We ran optB88-vdW on a (100)-oriented film of Cu4Mg2Ca (slab thickness of about 8 Å, indexed in the ordered cell, Cu atoms nearest the surface replaced with Ni) (remark: doubtful) and found that its density of states within about 0.2 eV of the Fermi energy is 0.649 states/eV per atom.

When Mo2ZrSiC4(11-20) [P3m1, trigonal] (8.5 Å thick film) is calculated with r²SCAN, the density of states within about 0.2 eV of the Fermi energy is 0.422 states/eV per atom.